## NiAgB2Cl8 in P-3m1
r2SCAN meta-GGA results
remark: doubtful: the average over energy may be far from the value at the Fermi level itself, and can even change the other way
electronic density of states near the Fermi level (within about 0.4 eV): 0.232 states/eV per atom

## TaNb₂WTe₈ in P-6m2, no. 187
rev-vdW-DF2 results
electronic density of states near the Fermi level (within about 0.4 eV): 0.638 states/eV per atom